With hybrid DFT (HSE06), we obtain for HgKTeTl (110) (F4̄3m) (11.3 Å thick) (remark: doubtful: the cells may differ in a second way, such as a distortion that only some of them made, so their differences needn't come from the stated change) a theoretical energy band gap of 1.7 eV.